crystal; symmetry; theory; ΔHf [eV atom⁻¹]
Th2OsSi3; Fmmm, #69; r2SCAN; -0.80
BaSn2; P63/mmc, #194; r2SCAN; -0.67
ScCoRu; Imma, #74; r2SCAN; -0.34
C11H14ClN3O3S; P-1; r2SCAN+rVV10; -0.28
MnNi4; Immm, #71; r2SCAN; -0.09
CsPbAsCl6; P312, #149; r2SCAN+rVV10; -1.34
LaNp2O6; P-1, #2; r2SCAN+U; -3.60
UIrGe2; Immm, #71; r2SCAN; -0.64
MgNiCo2O6; P-1, #2; r2SCAN+U; -1.36
Rb3Cd2SbO6; C2/m, #12; r2SCAN; -1.54
RbLiSeF6; P312; r2SCAN; -2.36
Tl3Sc2CrS6; C2/m, #12; r2SCAN; -1.32